Crystal; Symmetry; Theory; Remark; Raman shift of the strongest line from 700 to 1400 cm⁻¹ [1/cm]
K₂ZnCH₆; Pnma, No. 62; r²SCAN; with a line 89% as strong at 744 cm⁻¹; 1238